First-principles data

AuClCs<sub>2</sub> (Fm-3m) by PBEsol (remark: doubtful) => hole eff. mass (directional harmonic avg.) 1.732 m₀
Al<sub>3</sub>Cd<sub>2</sub>InO<sub>8</sub> (R-3m) by HSE06 => hole eff. mass (directional harmonic avg.) 1.676 m₀, Hill shear modulus 72.22 GPa, polycrystalline Young's modulus (Hill) 190.7 GPa, ω<sub>max</sub>(Γ) of the simulation cell 729.6 cm⁻¹, excess enthalpy over a mechanical mixture of Fd-3m CdAl<sub>2</sub>O<sub>4</sub> and Fd-3m CdIn<sub>2</sub>O<sub>4</sub> 21.92 meV atom⁻¹, VRH Poisson's ratio 0.320
Ga<sub>2</sub>N<sub>5</sub>Sc<sub>2</sub>Y (I4/mmm) by SOGGA11 => hole eff. mass (directional harmonic avg.) 0.340 m₀
In4HfO8 (C2/m) by r2SCAN (remark: doubtful) => hole eff. mass (directional harmonic avg.) 4.684 m₀
Cd<sub>4</sub>HgSe<sub>6</sub>Zn (P3m1) by TASK => hole eff. mass (directional harmonic avg.) 0.340 m₀
Zn2SnSe4 (I-4) by r2SCAN => hole eff. mass (directional harmonic avg.) 0.314 m₀
Mg<sub>4</sub>S<sub>2</sub>SeTe (P4mm) by PBEsol (remark: doubtful) => hole eff. mass (directional harmonic avg.) 0.444 m₀
Al<sub>2</sub>BGa<sub>2</sub>P<sub>5</sub> (R3m) by PBEsol => hole eff. mass (directional harmonic avg.) 0.277 m₀, Hill shear modulus 53.05 GPa, polycrystalline Young's modulus (Hill) 133.8 GPa, C11 162.1 GPa, C12 55.35 GPa
Br<sub>2</sub>ILi (P6<sub>3</sub>/mmc) by r2SCAN => hole eff. mass (directional harmonic avg.) 1.157 m₀
CaCd2ZnTe4 (R3m) by LDA => hole eff. mass (directional harmonic avg.) 0.340 m₀
Na2Li2BaP2 (R-3m) by WC => hole eff. mass (directional harmonic avg.) 0.426 m₀
CdMgO<sub>3</sub>Zn (P3m1) by MN15-L (remark: doubtful) => hole eff. mass (directional harmonic avg.) 0.674 m₀
O<sub>4</sub>PtSr<sub>3</sub> (I4/mmm) by r2SCAN (remark: doubtful) => hole eff. mass (directional harmonic avg.) 2.273 m₀
AsCa<sub>2</sub>ClMg<sub>2</sub>Se<sub>2</sub> (Imm2) by r2SCAN+rVV10 => hole eff. mass (directional harmonic avg.) 0.618 m₀, excess enthalpy over a mechanical mixture of I4/mmm Ca<sub>4</sub>AsSe<sub>2</sub>Cl and I4/mmm Mg<sub>4</sub>AsSe<sub>2</sub>Cl 36.63 meV atom⁻¹
GaN<sub>2</sub>Y (P-4m2) by GLLB-SC => hole eff. mass (directional harmonic avg.) 1.599 m₀
Na<sub>2</sub>O<sub>6</sub>OsSr (Fm-3m) by r2SCAN+D3(BJ) (remark: doubtful) => hole eff. mass (directional harmonic avg.) 2.827 m₀